Computed values

crystal	space group	system	theory	remark	result
AlInZrLu	P4mm, No. 99	at the lattice parameters of HfZrInAl	GGA-PBEsol	-	N(E) within ~0.2 eV of E<sub>F</sub> 0.835 states/eV per atom; average Fermi velocity 3.326 10⁵ m/s
CoHf<sub>6</sub>Se<sub>2</sub>	P-62m, No. 189	+0.8% uniaxial strain parallel to [1-100]	r2SCAN+rVV10	-	N(E) within ~0.2 eV of E<sub>F</sub> 0.477 states/eV per atom; E<sub>strain</sub> 0.571 meV per atom; uniaxial tensile stress (negative in compression) 1.357 GPa
Ga<sub>2</sub>Cu<sub>3</sub>Ni<sub>3</sub>	Pmmm, No. 47	(010)-plane biaxial strain: +1.5%	r²SCAN	-	N(E) within ~0.2 eV of E<sub>F</sub> 0.311 states/eV per atom; E<sub>strain</sub> 3.059 meV per atom; mean in-plane normal stress in the tension-positive convention 2.903 GPa
PtZr<sub>3</sub>Hf<sub>3</sub>Sb<sub>2</sub>	P-62m, No. 189	(11-20)-plane biaxial strain: +0.5%	rMS-RPBEl	-	N(E) within ~0.2 eV of E<sub>F</sub> 0.624 states/eV per atom
Cu<sub>3</sub>Au<sub>2</sub>Ca<sub>2</sub>	C2/m, No. 12	+2.4% uniaxial deformation along [001], cell otherwise fixed	GGA-PBEsol	-	N(E) within ~0.2 eV of E<sub>F</sub> 0.319 states/eV per atom; E<sub>strain</sub> 3.393 meV per atom; uniaxial tensile stress (negative in compression) 2.495 GPa
SrTeSe<sub>2</sub>	P4mm, No. 99	-	HSEsol	doubtful: the k-mesh, or the interpolation on it, may be too coarse	N(E) within ~0.2 eV of E<sub>F</sub> 0.084 states/eV per atom
Pd<sub>3</sub>MoSi<sub>2</sub>	P4/mmm, No. 123	-	r²SCAN	-	N(E) within ~0.2 eV of E<sub>F</sub> 0.602 states/eV per atom; Voigt–Reuss–Hill shear modulus 38.71 GPa; Young's modulus (Voigt–Reuss–Hill average) 109.2 GPa; C<sub>11</sub> 262.2 GPa; C<sub>12</sub> 151.5 GPa; C<sub>13</sub> 190.1 GPa
LiAgSc<sub>2</sub>	Cmcm, No. 63	-	WC	-	N(E) within ~0.2 eV of E<sub>F</sub> 1.109 states/eV per atom